First-principles data

Calculations on CoSn (Pnma) with r2SCAN yield a density of 8.70 g/cm³ and a cohesive energy of 3.85 eV/atom.
Calculations on BaB₂C₅H₂ (C2/m) with r2SCAN yield a density of 2.64 g/cm³, an energy above competing phases of 101 meV/atom, a cohesive energy of 5.91 eV/atom and a states at Fermi level of 0.00 per eV per atom.
With r²SCAN+rVV10, we obtain for ordered Ga₀.₅Al₀.₅Te (P6₃mc) a density of 4.74 g/cm³, an energy above competing phases of 1 meV/atom and a cohesive energy of 3.38 eV/atom.
Calculations on Ir₄Cu₂Ga₉ (R3) with r2SCAN yield a density of 10.79 g/cm³, an energy above competing phases of 36 meV/atom, a cohesive energy of 4.50 eV/atom and a states at Fermi level of 0.29 per eV per atom.
Calculations on ZrMn3SnB (P6/mmm) with r2SCAN yield a density of 7.29 g/cm³, an energy above competing phases of 215 meV/atom, a cohesive energy of 4.30 eV/atom and a states at Fermi level of 0.49 per eV per atom.
With r²SCAN+rVV10, we obtain for LiLa₃SnTe₃ (Pm3̄m) a density of 5.69 g/cm³, an energy above competing phases of 21 meV/atom, a cohesive energy of 4.68 eV/atom and a states at Fermi level of 0.05 per eV per atom.
With r2SCAN, we obtain for CsHf₈Ta₈C₈P₄Se₈ (P6̄m2) a density of 9.11 g/cm³, an energy above competing phases of 93 meV/atom, a cohesive energy of 6.77 eV/atom and a states at Fermi level of 0.28 per eV per atom.
Calculations on PbZrO4 (P2/c) with r2SCAN yield a density of 7.64 g/cm³, an energy above competing phases of 35 meV/atom and a cohesive energy of 5.63 eV/atom.
Calculations on BeGa₂SnAs₄ (I4̄2m) with r2SCAN yield a density of 5.23 g/cm³, an energy above competing phases of -2 meV/atom and a cohesive energy of 3.38 eV/atom.
With r²SCAN+rVV10, we obtain for Cu4Pt5IrTe11I4 (C2/m) a density of 8.35 g/cm³, an energy above competing phases of 84 meV/atom, a cohesive energy of 3.79 eV/atom and a states at Fermi level of 0.21 per eV per atom.
Calculations on Zn₄HfS₆ (P2/m) with r²SCAN+rVV10 yield a density of 4.58 g/cm³, an energy above competing phases of 84 meV/atom and a cohesive energy of 4.01 eV/atom.
Calculations on BaBi₂Se₄ (Imma) with r2SCAN yield a density of 6.13 g/cm³, an energy above competing phases of 85 meV/atom and a cohesive energy of 3.33 eV/atom.
Calculations on BaWS₄ (Pnna) with r2SCAN yield a density of 4.21 g/cm³, an energy above competing phases of 25 meV/atom and a cohesive energy of 4.91 eV/atom.
With r²SCAN+D4, we obtain for V₂W₂MoO₁₄ (P1) a density of 5.05 g/cm³ and an energy above competing phases of 53 meV/atom.
Calculations on lead(II) oxide (Aem2) with r²SCAN+rVV10 yield a density of 9.72 g/cm³, an energy above competing phases of 17 meV/atom and a cohesive energy of 4.23 eV/atom. In the lab, PbO (phase not stated) shows a density of 9.4 g/cm³ and a cohesive energy of 662 kJ/mol (heats of formation).
Calculations on NaNbTeO₆ (R3) with r2SCAN yield a density of 5.08 g/cm³, an energy above competing phases of 10 meV/atom and a cohesive energy of 4.94 eV/atom.
With r2SCAN, we obtain for Mg₃Be₄Te₇ (P2₁) a density of 4.40 g/cm³, an energy above competing phases of 38 meV/atom and a cohesive energy of 3.27 eV/atom.
Calculations on Co₂AlSi₂ (P3̄m1) with r2SCAN yield a density of 5.55 g/cm³, an energy above competing phases of 31 meV/atom, a cohesive energy of 4.93 eV/atom and a states at Fermi level of 0.28 per eV per atom.
With r²SCAN+U, we obtain for Li₃BiW₄O₁₆ (P2/c) a density of 7.36 g/cm³.
Calculations on Fe5Ga2Sb2 (P42/m) with r2SCAN yield a density of 7.68 g/cm³, an energy above competing phases of 269 meV/atom, a cohesive energy of 3.63 eV/atom and a states at Fermi level of 0.45 per eV per atom.
With r2SCAN, we obtain for Ca5Pd24Ag3 (Cmm2) a density of 9.72 g/cm³, a cohesive energy of 3.99 eV/atom and a states at Fermi level of 0.946 per eV per atom.
With r2SCAN, we obtain for InAlO₃ (C2/m) a density of 5.35 g/cm³, an energy above competing phases of 37 meV/atom and a cohesive energy of 5.45 eV/atom.
With r²SCAN+rVV10, we obtain for K₂SeCl₄ (I4/mmm) a density of 2.47 g/cm³, an energy above competing phases of 35 meV/atom and a cohesive energy of 2.90 eV/atom.
Calculations on FeIr₄B₂ (P3̄m1) with r2SCAN yield a density of 16.74 g/cm³, an energy above competing phases of 64 meV/atom, a cohesive energy of 6.67 eV/atom and a states at Fermi level of 0.46 per eV per atom.
With r²SCAN+rVV10, we obtain for ordered In₀.₈₇₅Al₀.₁₂₅As (P2₁2₁2) a density of 5.43 g/cm³, an energy above competing phases of 2 meV/atom and a cohesive energy of 3.31 eV/atom.
Calculations on Ca6MgCu22 (Fm-3m) with r2SCAN yield a density of 6.01 g/cm³, an energy above competing phases of 27 meV/atom, a cohesive energy of 3.53 eV/atom and a states at Fermi level of 0.33 per eV per atom.
Calculations on Mg₃Sb₂O₈ (I4̄2d) with r2SCAN yield a density of 4.62 g/cm³ and a cohesive energy of 4.69 eV/atom.
With r2SCAN, we obtain for Mo₄NiPt₃ (Pmmn) a density of 14.59 g/cm³, an energy above competing phases of 15 meV/atom, a cohesive energy of 5.76 eV/atom and a states at Fermi level of 0.72 per eV per atom.
With r²SCAN+rVV10, we obtain for Bi₂S (P3̄m1) a density of 8.27 g/cm³, a cohesive energy of 2.92 eV/atom and a states at Fermi level of 0.097 per eV per atom.
With r2SCAN, we obtain for RbTa₂S₄ (Pmmn) a density of 5.81 g/cm³, an energy above competing phases of -26 meV/atom, a cohesive energy of 5.49 eV/atom and a states at Fermi level of 0.33 per eV per atom.
Calculations on CaGeAs (P2₁/m) with r²SCAN+rVV10 yield a density of 4.27 g/cm³, a cohesive energy of 3.87 eV/atom and a states at Fermi level of 0.29 per eV per atom.
Calculations on Mg₄Hf₂C (P3̄m1) with r2SCAN yield a density of 5.49 g/cm³, an energy above competing phases of 3 meV/atom, a cohesive energy of 4.24 eV/atom and a states at Fermi level of 0.38 per eV per atom.